Computed values

gallium mononitride (GaN), freestanding sheet
functional: PET-OMAD-S (machine-learned potential)
E_f: -0.2 eV/atom

SbTe in P63/mmc, started as wurtzite
functional: PBEsol
E_f: 0.2 eV/atom

Al3GaN4 in P3m1
functional: r2SCAN
remark: doubtful: it includes the strain energy of another functional's geometry
E_f: -1.4 eV/atom

Hf2ZrBa3O9 in P4/mmm
functional: LDA
remark: doubtful: it includes the strain energy of another functional's geometry
E_f: -3.7 eV/atom

Sn2GeSeTe2 in P-3m1
functional: TPSS
remark: doubtful: it includes the strain energy of another functional's geometry
E_f: -0.3 eV/atom

Al3GaS6 in Cm
functional: SevenNet-0 (machine-learned potential)
E_f: -0.9 eV/atom

Ga2NP in Amm2
functional: PET-OMat-S (machine-learned potential)
remark: doubtful: it includes the strain energy of another functional's geometry
E_f: 0.1 eV/atom

Y4PS3 in Pm-3m
functional: PBEsol
E_f: -2.1 eV/atom